Calculated properties

DD-PBE0 on HSE06 geometries predicts that interstitial Ti in monoclinic HfO2 (space group P21/c) (charge +3, spin 1/2, about C1 symmetry, nucleus: O with 1 Ti at 2.15 Å and 4 Hf at 2.20 to 2.44 Å, 2.15 Å from the atom with the most spin) has a ¹⁷O Fermi contact term of -1.31 MHz, a uniaxial hyperfine constant b of the oxygen-17 nucleus (A∥ = a + 2b) of -4.00 MHz, an electric quadrupole interaction constant eQV_zz/h of O-17 of -2.49 MHz and a net spin within the atom's Voronoi cell of 0.029 electrons.

r²SCAN+rVV10 predicts that Zn and Zr co-doped wurtzite GaN (12.5% and 12.5% of cation sites, respectively) (stress-free, one quasi-random Ga36Zn6Zr6N48 cell, uniform polarization reversal through the layered hexagonal structure) has a volume per cation site at the transition state of 23.19 Å³, a ratio of lattice constants c/a at the transition state of 1.402 and a computed E_gap (at the transition state) of 1.34 eV.